formula  method  largest principal component of the Born dynamical charge on molybdenum [e]
orthorhombic CaMoO3  derived from Berry phases for the Born charges (r2SCAN+U)  6.39